Relaxed structures from a DFT study of the aqueous cleavage of the Si-N bond of Si(CH3)3-NHSiH3 (a cluster model of SiCN) by water (helped by NH3); 3 further explicit waters

They can include metastable forms and fragments. Learned potentials proposed many of the starting structures.

The reactants' complex (3 C, 24 H, 2 N, 4 O and 2 Si atoms, singlet), relaxed in B3LYP-D4 in a continuum of water:
35
pbc="F F F"
C -0.213 0.137 -2.266
Si 0.728 -1.207 -1.376
C 0.86 -2.722 -2.464
C 2.427 -0.629 -0.86
N -0.153 -1.596 0.105
Si 0.49 -2.394 1.507
O -1.074 3.996 -1.26
N -1.047 0.578 3.855
O 0.971 2.878 0.347
O -0.831 1.008 1.162
O -2.87 2.011 -0.337
H -0.218 1.074 -1.688
H -1.26 -0.165 -2.436
H 0.243 0.343 -3.249
H 1.384 -3.539 -1.942
H 1.417 -2.496 -3.389
H -0.14 -3.088 -2.751
H 3.001 -0.314 -1.747
H 2.999 -1.431 -0.363
H 2.369 0.227 -0.168
H -1.124 -1.867 -0.082
H 1.521 -1.534 2.136
H 1.125 -3.708 1.211
H -0.618 -2.62 2.468
H -0.291 3.68 -0.758
H -1.769 3.347 -1.016
H -1.343 1.397 4.392
H -0.15 0.28 4.247
H -1.717 -0.167 4.063
H 0.367 2.162 0.675
H 1.643 2.414 -0.174
H -0.924 0.868 2.158
H -0.592 0.122 0.796
H -2.174 1.598 0.237
H -3.038 1.356 -1.031

The products' complex (3 C, 24 H, 2 N, 4 O and 2 Si atoms, singlet), relaxed in B3LYP-D4 in a continuum of water:
35
pbc="F F F"
C -0.04 -1.96 0.354
Si 1.327 -0.914 -0.362
C 3.005 -1.665 -0.031
C 1.09 -0.648 -2.196
N -2.779 0.175 -1.51
Si -4.146 -0.412 -0.605
O -2.112 1.042 2.701
N 3.164 2.339 -0.118
O -1.244 1.813 0.236
O 0.65 0.526 3.151
O 1.227 0.566 0.423
H 0.122 -2.143 1.428
H -1.018 -1.467 0.237
H -0.088 -2.937 -0.155
H 3.168 -1.814 1.049
H 3.81 -1.014 -0.411
H 3.1 -2.645 -0.529
H 1.135 -1.606 -2.74
H 0.115 -0.181 -2.407
H 1.878 0.009 -2.602
H -2.996 0.732 -2.34
H -3.633 -1.029 0.642
H -5.001 0.755 -0.283
H -4.977 -1.422 -1.316
H -1.868 1.326 1.781
H -2.593 0.209 2.582
H 2.909 3.3 0.124
H 3.407 2.341 -1.112
H 4.025 2.127 0.393
H -1.762 1.265 -0.409
H -0.35 1.398 0.263
H -2.08 -0.524 -1.772
H -0.32 0.673 3.113
H 1.961 1.249 0.219
H 0.915 0.532 2.204

An intermediate (3 C, 24 H, 2 N, 4 O and 2 Si atoms, singlet), relaxed in B3LYP-D4 in a continuum of water:
35
pbc="F F F"
C -0.411 0.945 2.479
Si -0.298 0.198 0.74
C -1.591 -1.139 0.349
C 0.894 0.984 -0.517
N 1.051 -1.135 1.178
Si 2.689 -0.789 1.584
O -0.319 -1.01 -3.193
N 0.947 -2.591 -1.18
O -2.046 0.966 -2.425
O -1.623 1.55 0.095
O -0.785 4.024 0.526
H -1.438 1.259 2.723
H 0.223 1.847 2.54
H -0.067 0.25 3.26
H -1.357 -2.113 0.806
H -2.589 -0.829 0.699
H -1.673 -1.293 -0.739
H 0.439 1.753 -1.153
H 1.358 0.231 -1.171
H 1.718 1.468 0.037
H 0.657 -1.794 1.855
H 3.255 -1.87 2.441
H 3.538 -0.703 0.363
H 2.895 0.495 2.317
H -0.83 -1.554 -3.81
H 1.025 -2.037 -0.243
H 0.462 -2.016 -1.905
H 1.882 -2.84 -1.517
H -0.943 -0.291 -2.908
H -1.889 1.778 -2.929
H -1.097 3.08 0.369
H -2.461 1.461 0.57
H -1.897 1.222 -1.455
H 0.416 -3.452 -1.024
H -0.136 3.947 1.241
